Within HSE06 on r2SCAN geometries, an O atom (bonded to 1 In, 1 Ga and 1 Zn; 2.00 Å from the defect) at an O vacancy holding two H (charge +2; as one H on metal and a hydroxyl; the missing O was bonded to 1 In, 1 Ga and 1 Zn; nearest metals Ga at 1.6 Å, Zn at 2.0 Å, Zn at 3.0 Å, In at 3.0 Å and In at 3.6 Å) in low-density non-crystalline InGaZnO4 (mass density 5.24 g/cm³) (remark: such values missed their lab check; a learned potential made the glass) is found to have an oxygen-17 quadrupolar coupling C_Q of 4.11 MHz.